{"compound": "HfZr2Co", "space_group": "Cmcm", "method": "r2SCAN meta-GGA", "net magnetic moment μ [μB/atom]": 0.00}
{"compound": "CoNiGa2", "space_group": "Cmcm", "method": "r2SCAN meta-GGA", "net magnetic moment μ [μB/atom]": 0.33}